Calculated properties

Li2TiCl6 (P-31m) by PET-OMAD-S+D3(BJ) (machine-learned potential) → formation energy per atom -1.8 eV/atom
HfZr2C2 (P3m1) by DFT-r2SCAN (remark: doubtful: it includes the strain energy of another functional's geometry) → formation energy per atom -0.9 eV/atom
CaPtO3 (P6322) by DFT (LDA) (remark: doubtful: it includes the strain energy of another functional's geometry) → formation energy per atom -1.9 eV/atom
Hf4CoP (P4/mcc) by DFT-PBEsol → formation energy per atom -0.7 eV/atom
Ca2HgO3 (Immm) by TM → formation energy per atom -2.2 eV/atom
Cs3NaS4 (Immm) by AM05 (remark: doubtful: it includes the strain energy of another functional's geometry) → formation energy per atom -0.8 eV/atom
LiTaPt2 (P4/mmm) by MACE-MPA-0 (machine-learned potential) → formation energy per atom -0.7 eV/atom
W2N (ditungsten nitride) (P-31m) by DFT-PBEsol → formation energy per atom -0.2 eV/atom; vs experiment: W2N (Fm-3m): formation enthalpy = -17 kcal/mol (298 K)
RhCo5 (P-62m) by MACE-MPA-0 (machine-learned potential) → formation energy per atom 0.0 eV/atom
Mg2HfZrRh2Ga2 (Fmm2) by BEEF-vdW → formation energy per atom -0.5 eV/atom
C8H24Cl2AgN4O8 (P-1) by TM (remark: doubtful: it includes the strain energy of another functional's geometry) → formation energy per atom -0.2 eV/atom
Na2CaBr4 (I4/mmm) by PET-OMat-S (machine-learned potential) → formation energy per atom -1.8 eV/atom